Computed values

r2SCAN gives Be4BP [R-3m] a density of 2.23 g cm⁻³, a cohesive energy of 4.26 eV per atom and a N(EF) of 0.031 per eV per atom. r2SCAN predicts that SnGa2MgO6 [Pna21] has a density of 5.75 g cm⁻³ and a cohesive energy of 4.97 eV per atom. r2SCAN gives CsTi2BiTe [I4mm] a density of 5.70 g cm⁻³, an energy above the convex hull of competing phases of 95 meV per atom, a cohesive energy of 3.52 eV per atom and a N(EF) of 0.21 per eV per atom. r2SCAN+rVV10 gives Ag2CuO4Se [P21/m] a density of 6.54 g cm⁻³, an energy above the convex hull of competing phases of 90 meV per atom and a cohesive energy of 3.63 eV per atom.